DFT results

At the DFT (r2SCAN) level, Fe6PtGe2O9 in I-42m shows a magnetic moment of 0.00 μ_B/atom. At the RPBE level, MnMgF4 in Cmmm shows a magnetic moment of 0.83 μ_B/atom. At the DFT-LDA level, scacchite (MnCl2) in R-3m (remark: not the ground state) shows a magnetic moment of 1.67 μ_B/atom. At the DFT (PBEsol) level, Fe2ReSi in Fm-3m (at the lattice parameters of MnFe2Si) shows a magnetic moment of 0.63 μ_B/atom. According to DFT-LDA, TiZnPbS4 in R3m has a magnetic moment of 0.00 μ_B/atom. At the DFT (r2SCAN) level, a sheet of vanadium diselenide (VSe2) (remark: doubtful) shows a magnetic moment of 0.36 μ_B/atom. At the DFT (PBE) level, V4CaO8 in R-3m shows a magnetic moment of 0.37 μ_B/atom. According to RPBE, MnZnS2 in Cm (+1% biaxial strain in the (001) plane, other dimensions held) has a magnetic moment of 0.00 μ_B/atom. According to DFT-LDA, RhCoAs in Pnma has a magnetic moment of 0.00 μ_B/atom. At the SCAN level, FeRuAl2O6 in C2/m shows a magnetic moment of 0.64 μ_B/atom. According to DFT (PBE), ZrZnCe2O6 in Fm-3m has a magnetic moment of 0.20 μ_B/atom. At the DFT (PBEsol) level, FeMnO3 in R3c (at 6 gigapascals) shows a magnetic moment of 0.60 μ_B/atom.